trigonal ordered In0.75Ga0.25Se0.75S0.25 [P3m1, No. 156], under biaxial strain of -1.5% in the (0001) plane | PET-OMat-S+D3(BJ) (machine-learned potential) (remark: without LO-TO splitting) | ω_max(Γ) 281 cm-1
W2S3Se [P3m1] | vdW-DF-C09 | formation energy per atom -1.02 eV/atom
monoclinic CoPtRu2Si4 [Pm, No. 6] | DFT-PBE | average Co-site bond length (6 nearest neighbors) 2.365 Å
tetragonal ordered Zr0.75Ti0.25O2 [P-4m2, No. 115] | DFT-PBE | calculated bandgap 2.35 eV